{"formula": "amorphous InGaZnO₄ quenched at 270 K/ps", "case": "H atom (neighbours Zn at 1.64 Å (which has 3 O), In at 2.06 Å (5 O); nearest O at 2.58 and 2.62 Å) at interstitial H (charge -1; as H on metal; nearest metals Zn at 1.6 Å, In at 2.1 Å, Ga at 2.3 Å, Ga at 2.9 Å and Ga at 3.0 Å)", "xc": "r2SCAN meta-GGA", "remark": "such values missed their lab check, which had only other elements; a learned potential made the glass; usually not the lowest form at this charge", "quadrupole coupling C_Q of ²H [MHz]": 0.059, "field-gradient asymmetry η": 0.25}